Calculated properties

According to harmonic transition-state theory on rev-vdW-DF2, the dissociation of adsorbed POF3 into adsorbed PF2O and F on Rh(111) (remark: this method missed its lab check on barriers; no saddle, as the path falls straight to the products) has a decadic logarithm of the forward rate coefficient in s⁻¹ at 200 °C of 12.4, a decadic logarithm of the forward rate coefficient in s⁻¹ at 300 °C of 12.4, a decadic logarithm of the forward rate coefficient in s⁻¹ at 400 °C of 12.5, a log10 of the site-normalized backward rate constant in s⁻¹ at unit coverages, 300 °C of 6.4 and a log10 γ at 300 °C, γ = reaction probability per gas-surface collision of -0.5.
According to harmonic transition-state theory on r²SCAN+rVV10//rev-vdW-DF2, the surface reaction SiClI(a) → SiI(a) + Cl(a) on the Si termination of hexagonal MoSi2(10-11) (remark: the same calculation in rev-vdW-DF2 missed its lab check on barriers; the surface itself rearranges) has a decadic logarithm of the forward rate coefficient in s⁻¹ at 200 °C of 8.5, a decadic logarithm of the forward rate coefficient in s⁻¹ at 300 °C of 9.1 and a decadic logarithm of the forward rate coefficient in s⁻¹ at 400 °C of 9.6.